Simulation summary

According to VASP (PBEsol, Makov-Payne), 30%-Al AlGaN with Si doping of 10^19.25/cm³ at a growth temperature of 1200 °C and a relative chemical potential Δμ(N) of −1 eV has a log10 electron carrier concentration (cm^-3) of 19.25, a log₁₀(([V_cat]_free + [V_cat]_bound)/cm⁻³) of 9.902 and a donor supersaturation Δμ of -0.598 eV.